DFT results

InP:Hg (F-43m, N_Hg = 6.1×10²⁰ cm⁻³, 3.12% of In sites), periodic neutral dopants, pristine r2SCAN+rVV10 cell by r2SCAN (remark: not checked against measurements) -> change from spin-orbit coupling in the Fermi level's depth in the band (undoped host with as many holes in rigid bands) 0.028 eV